Q: What does r2SCAN meta-GGA give for Sn$_2$Nb$_3$Hf (Amm2)?
A: The average distance from Hf to its 14 nearest neighbors is 3.155 Å.

Q: What does r2SCAN meta-GGA give for ordered Hf$_{0.75}$Ti$_{0.25}$Ir (Imm2)?
A: The average distance from Hf to its 14 nearest neighbors is 2.994 Å.

Q: What does r2SCAN meta-GGA give for Ir$_6$Zr$_2$HfSc$_3$ (C2/m)?
A: The average distance from Hf to its 14 nearest neighbors is 3.002 Å and the average distance from Zr to its 14 nearest neighbors is 3.009 Å.

Q: What does r2SCAN meta-GGA give for Sn$_2$NbHf$_3$ (Amm2)?
A: The average distance from Hf to its 14 nearest neighbors is 3.223 Å.